Calculated properties

When the first TS for cleaving the Si-C bond of an organosilicate low-k cluster, Si(CH3)(OH)2-CH3, by aqueous HF (3 further explicit waters, etchant at 1 mol/L, dissociative path; at this point: Si-C breaks and 3 H transfers) is calculated with ωB97M-V/SMD//B3LYP-D4, the Wiberg bond index (WBI) for the Si-C bond to the departing group is 0.41, the central Si atomic charge (IAO) is 1.79 e and the net atomic charge of the leaving C from IAO population analysis is -0.90 e.